First-principles data

| compound | functional | minimum N-N distance [Å] | minimum N-Ti internuclear distance [Å] | minimum Ti-Ti distance [Å] |
|---|---|---|---|---|
| Σ19 (331)[1-10] symmetric tilt grain boundary in rock-salt TiN | r²SCAN | 2.69 | 1.98 | 2.78 |